DFT results

[r²SCAN] amorphous form of InGaZnO4, Zn atom (bonded to 4 O; 3.71 Å from the defect) at interstitial H (charge -1; as a hydroxyl; nearest metals Zn at 2.1 Å, Ga at 2.4 Å, In at 2.5 Å, Zn at 2.6 Å and Zn at 2.7 Å) (remark: such values missed their lab check; a learned potential made the glass; metals trap two of the electrons, and in HSE06 such forms are almost never as stable as charge +1; includes a lasting rearrangement of the glass): zinc-67 quadrupolar coupling C_Q = 33.0 MHz, η_Q = 0.35